DFT results

## reduced-density amorphous InGaZnO4 (ρ = 4.75 g cm⁻³), O atom (bonded to 2 In and 1 Zn; 2.53 Å from the defect) at an O vacancy holding two H (charge 0; as two H on metals; the missing O was bonded to 2 In, 1 Ga and 1 Zn; nearest metals Zn at 2.0 Å, Ga at 2.4 Å, In at 2.5 Å, In at 2.5 Å and Ga at 3.3 Å)
r²SCAN results
remark: such values missed their lab check; a learned potential made the glass
oxygen-17 quadrupolar coupling C_Q: 5.51 MHz
η_Q: 0.65